Computed values

| formula | symmetry | method | result |
|---|---|---|---|
| rhombohedral Cl₆Cu₂Ru | R3̄ | r²SCAN+rVV10 | energy per unit area required to peel a layer from the bulk 19.3 meV Å⁻²; exfoliation energy E$_{exf}$ 70 meV per atom; Fermi-level DOS of the isolated layer 0.54 per eV per atom; work function W of the 2D sheet 6.16 eV |
| VSbO$_{2}$F$_{6}$ | P$\bar{1}$ | r²SCAN+rVV10 | energy per unit area required to peel a layer from the bulk 14.3 meV Å⁻²; exfoliation energy E$_{exf}$ 36 meV per atom; ionization potential of the 2D sheet 10.27 eV |
| U$_{2}$HfS$_{6}$ | C2/m | r²SCAN+rVV10 | energy per unit area required to peel a layer from the bulk 15.9 meV Å⁻²; exfoliation energy E$_{exf}$ 70 meV per atom; Fermi-level DOS of the isolated layer 0.43 per eV per atom; work function W of the 2D sheet 5.38 eV |
| SrCdSbBr | R$\bar{3}$m | r²SCAN+rVV10 | energy per unit area required to peel a layer from the bulk 14.2 meV Å⁻²; exfoliation energy E$_{exf}$ 35 meV per atom; ionization potential of the 2D sheet 4.71 eV; monolayer electron affinity χ 3.83 eV |
| AgSbS$_{3}$ | R$\bar{3}$ | r²SCAN+rVV10 | energy per unit area required to peel a layer from the bulk 22.9 meV Å⁻²; exfoliation energy E$_{exf}$ 83 meV per atom; ionization potential of the 2D sheet 6.17 eV; monolayer electron affinity χ 5.24 eV |
| C$_{16}$H$_{20}$Mo$_{6}$N$_{6}$NiO$_{22}$ | P$\bar{1}$ | r²SCAN+rVV10 | energy per unit area required to peel a layer from the bulk 38.6 meV Å⁻²; exfoliation energy E$_{exf}$ 42 meV per atom; ionization potential of the 2D sheet 4.57 eV; monolayer electron affinity χ 2.52 eV |
| As$_{3}$Se$_{4}$ | R$\bar{3}$m | r²SCAN+rVV10 | energy per unit area required to peel a layer from the bulk 21.1 meV Å⁻²; exfoliation energy E$_{exf}$ 40 meV per atom; Fermi-level DOS of the isolated layer 0.44 per eV per atom; work function W of the 2D sheet 4.49 eV; vertical distance between the top and bottom atoms of a layer 9.28 Å |
| Zn$_{3}$In$_{2}$F$_{8}$ | C2/m | r²SCAN+rVV10 | energy per unit area required to peel a layer from the bulk 12.4 meV Å⁻²; exfoliation energy E$_{exf}$ 30 meV per atom; ionization potential of the 2D sheet 6.19 eV; monolayer electron affinity χ 2.26 eV |
| Ta2MoS6 | Cm | r²SCAN+rVV10 | energy per unit area required to peel a layer from the bulk 23.5 meV Å⁻²; exfoliation energy E$_{exf}$ 73 meV per atom; Fermi-level DOS of the isolated layer 0.41 per eV per atom; work function W of the 2D sheet 6.12 eV; vertical distance between the top and bottom atoms of a layer 3.10 Å |